Compound & System & Functional & Remark & Result \\
\hline
substrate-free Hf₀.₅Zr₀.₅O₂ film with a thickness of 10 cation layers, cut parallel to the (111) plane of the polar Pca21 crystal & polar axis c, Hf and Zr in alternate planes, with 1 × (OH⁻ added on the positive face and H⁺ added on the negative face) per 45 Å² cell & r2SCAN+rVV10 & not checked against measurements & cation interlayer relaxation Δd_1,2 vs. bulk (counted from the P+ surface) 0.4 %; cation interlayer relaxation Δd_2,3 vs. bulk (counted from the P+ surface) -0.2 %; cation interlayer relaxation Δd_3,4 vs. bulk (counted from the P+ surface) -0.1 %; cation interlayer relaxation Δd_4,5 vs. bulk (counted from the P+ surface) 0.0 %; cation interlayer relaxation Δd_5,6 vs. bulk (counted from the P+ surface) 0.0 %; cation interlayer relaxation Δd_6,7 vs. bulk (counted from the P+ surface) 0.0 % \\
a free-standing (110) film of 8 cation layers cut from polar orthorhombic (Pca21) HfO2 & polar axis c, with 3 × (O replaced by NH) on each face per 36 Å² cell & r2SCAN+rVV10 & not checked against measurements & bulk-referenced out-of-plane strain between cation planes 1 and 2 (labeled from the surface, two-face average) -6.0 %; bulk-referenced out-of-plane strain between cation planes 2 and 3 (labeled from the surface, two-face average) -0.7 %; bulk-referenced out-of-plane strain between cation planes 3 and 4 (labeled from the surface, two-face average) 1.8 %; bulk-referenced out-of-plane strain between cation planes 4 and 5 (labeled from the surface, two-face average) -0.7 % \\
P-3m1 hexagonal La₂O₃ (101̄0) film, free-standing, 4 cation layers & indexed on a 3.9 × 3.9 × 6.1 Å cell, 2×1 cell, with 2 HF taken up on each face per 48 Å² cell & r2SCAN+rVV10 & not checked against measurements & bulk-referenced out-of-plane strain between cation planes 1 and 2 (labeled from the surface, two-face average) -1.4 %; bulk-referenced out-of-plane strain between cation planes 2 and 3 (labeled from the surface, two-face average) 0.9 % \\
unsupported (101) nanosheet comprising 5 cationic layers of orthorhombic Pbcn-ZrO₂ & indexed on a 5.0 × 5.6 × 5.2 Å cell, bare & r2SCAN+rVV10 & this method missed its lab check; the Pbcn crystal isn't quite a minimum; it may have no barrier to the lower form; only metastable & Δd_1,2/d_bulk (cation layers counted from the higher-vacuum-level face) -13.8 %; Δd_2,3/d_bulk (cation layers counted from the higher-vacuum-level face) 5.4 %; Δd_3,4/d_bulk (cation layers counted from the higher-vacuum-level face) 12.4 %; Δd_4,5/d_bulk (cation layers counted from the higher-vacuum-level face) -29.5 % \\
isolated slab of 8 cation layers cleaved from bulk Fm-3m fluorite CeO₂ parallel to (110) & with 2 NH3 taken up on each face per 42 Å² cell & r2SCAN+rVV10 & not checked against measurements & bulk-referenced out-of-plane strain between cation planes 1 and 2 (labeled from the surface, two-face average) -10.1 %; bulk-referenced out-of-plane strain between cation planes 2 and 3 (labeled from the surface, two-face average) 5.1 %; bulk-referenced out-of-plane strain between cation planes 3 and 4 (labeled from the surface, two-face average) -2.5 %; bulk-referenced out-of-plane strain between cation planes 4 and 5 (labeled from the surface, two-face average) 1.9 % \\
10-cation-layer rutile (P42/mnm) TiO₂(001) slab in vacuum & 2×2 cell, with 8 HF taken up on each face per 84 Å² cell & r2SCAN+rVV10 & not checked against measurements; sensitive to the arrangement of H & Δd_1,2/d_bulk (cation layers counted from the higher-vacuum-level face) 1.6 %; Δd_2,3/d_bulk (cation layers counted from the higher-vacuum-level face) -1.7 %; Δd_3,4/d_bulk (cation layers counted from the higher-vacuum-level face) 2.1 %; Δd_4,5/d_bulk (cation layers counted from the higher-vacuum-level face) -1.8 %; Δd_5,6/d_bulk (cation layers counted from the higher-vacuum-level face) 1.8 %; Δd_6,7/d_bulk (cation layers counted from the higher-vacuum-level face) -1.8 % \\